Simulation summary

GFN1-xTB (tight binding) gives B8N7Sb (Fmm2) a volume of 10.2 Å³ per atom.